DFT results

In2AsSb (P4/nmm), (100)-oriented surface, 8.5-Å-thick slab | r2SCAN meta-GGA | work function 4.54 eV
FePtCu (Imm2), (010) surface, 9.1 Å film | DFT (PBEsol) | work function 4.77 eV
WIr2Al (P4/mmm), (110) surface, 6.0 Å film | r²SCAN+SOC | work function 4.90 eV
GaPdO2 (R-3m), (11-20)-oriented surface, 8.8-Å-thick slab | DFT-LDA | work function 5.05 eV
Nb3TiC2Ge2 (P3m1), (11-20) surface, 4.7 Å film | r2SCAN meta-GGA | work function 3.83 eV
Pt2Ta (Immm), (001)-oriented surface, 12.7-Å-thick slab | HSE06 hybrid DFT | work function 5.30 eV
Y3PTe2 (P-3m1), (10-10)-oriented surface, 7.1-Å-thick slab | HSE06 hybrid DFT | work function 3.60 eV
Hg2U (P6/mmm), (10-10)-oriented surface, 4.4-Å-thick slab | DFT (PBEsol) | work function 4.38 eV
Ga2AuPtLa (P4/nmm), (110)-oriented surface, 8.7-Å-thick slab | WC | work function 3.70 eV
Ag3SiTe4 (I-42m), (100)-oriented surface, 9.2-Å-thick slab | DFT (PBEsol) (remark: doubtful: the cells may differ in a second way, such as a distortion that only some of them made, so their differences needn't come from the stated change) | work function 4.39 eV
TiAl3, (111) film, about 11 Å thick | DFT-LDA | work function 4.61 eV
GaPtSc (Pnma), (010)-oriented surface, 8.7-Å-thick slab | HISS+SOC | work function 4.50 eV